DFT results

Within PBEsol, Ca2ZnCdP2 (space group Cm) (1 + 1 superlattice) is found to have a shear modulus (Hill average) of 30.96 GPa, a Young's modulus (Hill average) of 79.25 GPa, a highest zone-centre vibration of the computed cell of 282.8 cm⁻¹, a median energy of the optical transitions of 3.199 eV, a Poisson's ratio (Hill average) of 0.280 and a longitudinal speed of sound in a polycrystal of 5.015 km/s.
MnCoNi$_2$ (space group P4/mmm) was studied in PET-OMat-S (machine-learned potential), where its shear modulus (Hill average) equals 83.66 GPa, its Young's modulus (Hill average) equals 213.0 GPa, its elastic constant C11 equals 198.2 GPa, its elastic constant C12 equals 134.0 GPa, its elastic constant C13 equals 123.5 GPa and its elastic constant C33 equals 255.5 GPa.
LaCuAuGaGe (space group Imm2) ((1,1) superlattice) was studied in PET-MAD-S 1.6 (machine-learned potential), where its shear modulus (Hill average) equals 39.49 GPa, its Young's modulus (Hill average) equals 103.3 GPa, its highest zone-centre vibration of the computed cell equals 218.4 cm⁻¹, its Poisson's ratio (Hill average) equals 0.308, its longitudinal speed of sound in a polycrystal equals 3.910 km/s and its transverse speed of sound in a polycrystal equals 2.058 km/s.
TiNbIr$_2$SiGe (space group P$\bar{6}$m2) ((2,2) superlattice) was studied in PET-OMat-S (machine-learned potential), where its shear modulus (Hill average) equals 87.67 GPa, its Young's modulus (Hill average) equals 230.8 GPa, its elastic constant C11 equals 379.8 GPa, its elastic constant C12 equals 219.6 GPa, its elastic constant C13 equals 93.61 GPa and its elastic constant C33 equals 339.2 GPa.